compound	symmetry	case	functional	result
Re₃Ni	-	(0001) film, with a thickness of about 9 Å	revPBE	density of states within about 0.2 eV of the Fermi level 0.621 states/eV per atom
ordered Sb₂Se₁.₅Te₁.₅	Pm, no. 6	-	PBE+D3(BJ)	volume 29.2 Å³/atom
Co₂PdNi	Pmmm, no. 47	-	SevenNet-0 (machine-learned potential)	volume 12.2 Å³/atom
Hf₄ZrCN₄	Cm, no. 8	neutral V_Hf defect (site 2 of 4), supercell size: 30 atoms	DFT (PBE)	density of states within about 0.4 eV of the Fermi level 0.235 states/eV per atom
CeNi2Ge2	I4/mmm	-	SevenNet-0 (machine-learned potential)	energy of formation -0.70 eV/atom
Al₅In₃P₂As₂Sb₄	Cm, no. 8	-	PET-OMat-S+D3(BJ) (machine-learned potential)	volume 27.0 Å³/atom
CoAgAl₂	P4/mmm, no. 123	(1 1 0) surface, 6.1 Å slab	PET-OMat-S (machine-learned potential)	surface energy 1.35 J/m2
KNaTe	Pnma, no. 62	(0 0 1) surface, 9.2 Å slab	r2SCAN meta-GGA	surface energy 0.31 J/m2